Simulation summary

clean W(110) surface, reaction Mo(CO)6 → Mo(CO)5* + CO* at a full inhibitor layer of bis(dimethylamino)dimethylsilane (bound by SiMe2(NMe2)2 → SiC4H12N* + C2H6N*; 1.3 per nm²), less one molecule per cell,, 1.48 nm² cell by r²SCAN+rVV10 (remark: not checked against measurements) => reaction energy (from the separated reactants to the adsorbed products) -5.86 eV
methylated amorphous SiO2 as a model for SiOCH, with 2.8 Si–CH3 nm⁻² and 1.4 OH nm⁻², bis(ethylcyclopentadienyl)ruthenium adsorbed on a full inhibitor layer of benzoic acid (bound by PhCOOH + OH* → C7H5O2* + H2O; 0.7 per nm²), 1.45 nm² cell by ωB97M-V//r²SCAN+rVV10 (remark: not checked against measurements; one patch of a glass that a learned potential made; the slab may have a lower form) => molecular adsorption energy (negative if bound) -0.91 eV
BaCu2Ga in R-3m, #166 by DFT-r2SCAN => lattice constant a (hexagonal axes) 4.274 Å, lattice constant c (hexagonal axes) 17.038 Å
single cobalt adatom on cobalt (0001) with ruthenium on a quarter of the top-layer lattice sites by RPBE (remark: the added element's arrangement is assumed) => distance to the nearest Co atom (at its lowest site) 2.28 Å, height above the clean surface's outermost atom (at its lowest site) 1.62 Å, Bader charge (at its lowest site) 0.11 e, magnitude of its Hirshfeld spin moment (at its lowest site) 2.15 μB
freestanding Hf0.5Zr0.5O2 membrane with (001) faces and 4 cation layers, derived from the polar oIII polymorph (Pca2_1), polar axis c, Hf and Zr in alternate planes, 1×2 cell, with 1 × (O²⁻ added on the positive face and O²⁻ taken off on the negative face) per 53 Å² cell by r²SCAN+rVV10 (remark: the same calculation in HSE06 missed its lab check; it may have no barrier to the lower form; only metastable; the k-mesh can miss a band edge) => ionisation energy (from the bulk band edge, polarization's positive face) 8.43 eV, ionisation energy (from the bulk band edge, polarization's negative face) 7.70 eV
an isolated pair of neutral O and Cs atoms, lowest electronic state found, classical scattering by the repulsive part of the potential, by centre-of-mass energy by scalar-relativistic LDA (remark: not checked against measurements) => momentum-transfer cross section (at 100 eV) 3.13 Å², momentum-transfer cross section (at 300 eV) 1.91 Å², momentum-transfer cross section (at 1000 eV) 0.928 Å², momentum-transfer cross section (at 3000 eV) 0.426 Å²
the gas-phase dissociative electron attachment e⁻ + SnHMe → SnH⁻ + CH3 by r²SCAN-D4//ωB97X-D3(BJ) (remark: not checked against measurements) => thermochemical threshold energy at 0 K 0.79 eV
the reaction Al(C2H5)2(EtCp)* → Al(C2H5)2* + (EtCp)* on Al/Co-terminated CoAl(110) by rev-vdW-DF2 (remark: this method puts whole depositions too far uphill) => reaction energy (each species adsorbed separately) 0.14 eV
zinc oxide (ZnO), N-N pair (N_O–N_O), charge -1, spin 1/2, about Cs symmetry, nucleus: Zn with 1 N at 1.94 Å and 3 O at 1.99 to 2.02 Å, 1.94 Å from the atom with the most spin, mean of 2 alike by DFT-HSE06 (remark: the isotropic part lacks core polarization) => isotropic ⁶⁷Zn hyperfine coupling a 1.40 MHz, axial ⁶⁷Zn hyperfine coupling b (A∥ = a + 2b) 2.84 MHz
gaseous TaF5(PMe3), name: pentafluoro(trimethylphosphine)tantalum by binary-encounter-Bethe (BEB) theory on Hartree-Fock orbitals with an ωB97M-V threshold (remark: not checked against measurements; Hartree-Fock's electronic state may differ from DFT's) => electron-impact ionization rate coefficient (Maxwellian electrons, kT = 2 eV) 1.4e-16 m³/s, electron-impact ionization rate coefficient (Maxwellian electrons, kT = 3 eV) 1.4e-15 m³/s, electron-impact ionization rate coefficient (Maxwellian electrons, kT = 5 eV) 1.3e-14 m³/s, electron-impact ionization rate coefficient (Maxwellian electrons, kT = 10 eV) 8.9e-14 m³/s
InGaZnO4 with an amorphous structure, In atom (with a share of the trapped electrons; neighbours O at 2.18, 2.19, 2.22, 2.25 and 2.48 Å; nearest metal In at 2.94 Å; 2.75 Å from the defect) at interstitial H (charge -1; as a hydroxyl; nearest metals Zn at 2.3 Å, Ga at 2.4 Å, Zn at 2.6 Å, Ga at 2.7 Å and Zn at 2.7 Å) by HSE06 on r²SCAN geometries (remark: such values missed their lab check, which had only other elements; a learned potential made the glass; the structure isn't a minimum in HSE06; it may ionize in a larger cell; metals trap two of the electrons, and in HSE06 such forms are almost never as stable as charge +1; includes a lasting rearrangement of the glass) => quadrupole coupling C_Q of ¹¹⁵In 184 MHz, field-gradient asymmetry η 0.62
Fe-for-Al substitution at the (11-20) 180° domain wall of wurtzite-structure AlN, the armchair inversion boundary, charge 0, one defect per 107 Å² of wall by HSE06 on r²SCAN+rVV10 geometries (remark: not checked against measurements) => binding energy to the wall (positive if they attract) 0.005 eV, size of its energy difference between the two domains 0.000 eV
the gas-phase reaction WF6 + Si(NH2)4 → W(NHSi(NH2)3)F5 + HF, second reactant: a molecular model of an amino group; surface modeled: silicon nitride by PW6B95-D3(BJ)//ωB97X-D3(BJ) (remark: not checked against measurements) => reaction enthalpy at 298 K 24.9 kJ/mol
*IrH(PF3)2 → *Ir(PF3)2 + *H on the Al/Ir-terminated IrAl(110) facet by rev-vdW-DF2 (remark: this method missed its lab check) => activation barrier from the adsorbed reactant 0.05 eV
Al-doped polar orthorhombic ZrO2 (Pca2₁) with Al on 6.25% of cation sites and charge-compensating vacancies on 1.56% of O sites, stress-free, one quasi-random Zr30Al2O63 cell by DFT (LDA) => mean static permittivity (at fixed strain) 31.0, static permittivity along the long axis a (at fixed strain) 21.4, static permittivity along b (at fixed strain) 27.8, static permittivity along the polar axis c (at fixed strain) 43.7
elementary step CH3CH2CHC* + * → CH3CHCHC* + H* on RuAl(100) with Al termination by harmonic transition-state theory on optB88-vdW//rev-vdW-DF2 (remark: the same calculation in rev-vdW-DF2 missed its lab check on barriers) => log10 of the forward rate constant in s⁻¹ (200 °C) 4.3, log10 of the forward rate constant in s⁻¹ (300 °C) 5.7, log10 of the forward rate constant in s⁻¹ (400 °C) 6.8, log10 of the backward rate constant in s⁻¹ (300 °C, per site at unit coverages) 3.8